Simulation summary

We ran ωB97M-V/SMD//B3LYP-D4 with no outer waters and a literature proton hydration energy on the aqueous acid–base equilibrium [WO(C6H6O7)(OH)2] ⇌ H⁺ + [WO2(C6H6O7)(OH)]⁻ (ligand, in any protonation state: citrate) (remark: this method missed its lab check; the method's mean absolute error on like measurements is 4.1 log units) and found that its pKa at 25 °C is -1.3 and its standard Gibbs energy of reaction at 25 °C is -7.5 kJ/mol.
When [In(C2H4NO2)(H2O)4]²⁺(aq) ⇌ [In(C2H4NO2)(OH)(H2O)3]⁺(aq) + H⁺(aq) (ligand, in any protonation state: glycinate) is calculated with ωB97M-V/C-PCM//B3LYP-D4 with no outer waters and a literature proton hydration energy (remark: the same calculation in ωB97M-V/SMD missed its lab check), the pKa at 25 °C is -5.3.
When the aqueous equilibrium [CoF5(H2O)]²⁻ ⇌ [CoF5(OH)]³⁻ + H⁺ is calculated with PBE0-D3(BJ)/SMD//B3LYP-D4 with no outer waters and a literature proton hydration energy (remark: the same calculation in ωB97M-V/SMD missed its lab check; the method's mean absolute error on like measurements is 4.1 log units; a species may have a lower form), the pKa at 25 °C is 9.6.
We ran r2SCAN-D4/SMD//B3LYP-D4 with no outer waters and a literature proton hydration energy on the addition of H2O to [SbCl3(OH)]⁻ with loss of H⁺ to form [SbCl3(OH)2]²⁻ in aqueous media (remark: the same calculation in ωB97M-V/SMD missed its lab check; the method's mean absolute error on like measurements is 4.0 log units) and found that its pKa at 25 °C is 9.0.